## Ru(0001), with a full layer of H in fcc hollows, Xe atom (no bond to the surface) of reacted XeF2 (split into Xe (with no bond to the surface), F (on Ru) and HF (with H from the slab, with no bond to the surface)), coverage 0.99 per nm²
PBEsol ΔSCF on r2SCAN+rVV10 geometries results
remark: its lab check passed, but had no case like this; other products may be lower
Xe 3d5/2 XPS peak position on a Fermi-referenced binding-energy scale calibrated with one measured line: 669.65 eV